| crystal | symmetry | case | functional | vacancy-induced Δμ_tot [μ_B] |
|---|---|---|---|---|
| SrCa3Hf4O12 (strontium calcium hafnium oxide) | Pmc21 | neutral O vacancy (V_O) | r2SCAN meta-GGA | 0.00 |
| Ba2PdO3 (barium palladium oxide) | Immm | neutral Ba vacancy (V_Ba) | r²SCAN+rVV10 | 0.00 |
| MgBeGeO4 | Pnma | neutral O vacancy | r²SCANh | 0.00 |
| Ag4PbCd2SnS8 | P-4 | neutral Ag vacancy (V_Ag) | r²SCAN+rVV10 | 0.00 |